Calculated properties

Crystal, Space group, Case, Functional, Result
trigonal AgCuF6, #149, applied [1-100]–[0001] shear of +2.4%, PBEsol, reflectivity at 589 nm 56.01 %; real part of the complex refractive index at 589 nm 1.397; Im(ñ) at 589 nm 2.637; real part of the complex refractive index at 193 nm 0.926; Im(ñ) at 193 nm 0.139
rhombohedral CsCl3, #166, -, PBEsol, "minimum optical phonon frequency ω_min at the Γ point (imaginary modes negative) 37.22 cm⁻¹; orientationally averaged electronic relative permittivity εr,∞ 2.421; long-wavelength refractive index n∞ averaged over polarisation directions 1.556; refractive index difference ne − no 0.452"
CoNi6AgAl8, Cmmm, -, PBEsol, calculated Eg 0.00 eV
orthorhombic CrFCl2, #71, -1% (001) biaxial strain, vdW-DF-C09, hole effective mass (harmonic mean over directions) 2.720 m₀; largest single-site spin moment (m_max) 2.842 Bohr magnetons; strain energy per atom 2.065 meV atom⁻¹; ⟨σ∥⟩ (tension positive) -1.941 GPa
hexagonal RuGe, #194, starting from the NiAs-type structure, r2SCAN, DOS near EF (about ±0.2 eV) 0.498 states/eV per atom; relative energy vs. the P213 polymorph 136.4 meV atom⁻¹
orthorhombic Sn2Pb3Si3, #38, -, PBEsol, atomic volume 30.9 A^3/atom
monoclinic ordered SrZr0.5Ti0.5O3, #14, -, SevenNet-0 (machine-learned potential), minimum optical phonon frequency ω_min at the Γ point (imaginary modes negative) 75.94 cm⁻¹
orthorhombic ordered Hf2In0.5Al0.5, #65, constrained to the Hf4InSn lattice, HSE06, calculated Eg 0.00 eV